Computed values

According to LAK on r2SCAN geometries, an O atom (bonded to 2 In and 2 Ga; 2.51 Å from the defect) at an O vacancy (charge 0; the missing O was bonded to 1 In and 2 Ga; nearest metals Ga at 1.6 Å, Ga at 1.7 Å, In at 2.2 Å, In at 3.3 Å and Ga at 3.5 Å) in amorphous In-Ga oxide (In:Ga = 1:2) (remark: such values missed their lab check; a learned potential made the glass) has a ¹⁷O quadrupole coupling constant (C_Q) of 2.43 MHz.